Computed values

monoclinic AlNi₈Zr₃ (Cm), V(Zr)⁰ (next to 3 Al, 12 Ni and 1 Zr), 36-atom supercell, elemental reference states
functional: r2SCAN+rVV10
remark: doubtful: it includes the strain energy of another functional's geometry
E_form: 2.2 eV

orthorhombic Au₂ZrMg₃ (Pmc2₁), V(Mg)⁰ (next to 5 Au and 8 Mg), 24-atom supercell, elemental reference states
functional: DFT-HSE06
remark: doubtful: it includes the strain energy of another functional's geometry
E_form: 0.8 eV